## Mn6Ga2C (manganese gallium carbide) (space group Fm-3m)
BLYP results
remark: doubtful: it includes the strain energy of another functional's geometry
formation energy per atom: -0.03 eV atom⁻¹

## SbB7P6As2 (space group P3m1)
MACE-MPA-0 (machine-learned potential) results
formation energy per atom: -0.24 eV atom⁻¹

## HfMoSe4 (hafnium molybdenum selenide) (space group P-3m1)
r2SCAN+rVV10 results
formation energy per atom: -0.94 eV atom⁻¹

## SiSn (space group P3m1)
r2SCAN meta-GGA results
formation energy per atom: 0.15 eV atom⁻¹